Nb5Ta4Hf (space group P4/mmm, No. 123) by DFT (r2SCAN) (remark: metallic, and in good metals electrons carry most of the heat) → B/G 3.82, longitudinal elastic wave velocity (vl) 4.35 km s⁻¹, transverse speed of sound 1.92 km s⁻¹, mean sound speed 2.16 km s⁻¹, Debye temperature TD 244 K, minimum lattice contribution to the thermal conductivity 0.65 W m⁻¹ K⁻¹